Simulation summary

SrPdAg4 (space group P-6m2); r2SCAN; hyperbolic spectral bandwidth Δ(ħω): 0.00 eV; average interband dielectric loss factor ε″ over the 800–2500 nm band: 24
Sc3IrPd2Al3 (space group P-62m); r2SCAN; V/N: 17.6 Å3/atom
Ra2TaMoO6 (space group Fm-3m); HSE06; computed electronic band gap: 1.79 eV
Pd2BiAs (space group P21/c); r2SCAN; computed electronic band gap: 0.00 eV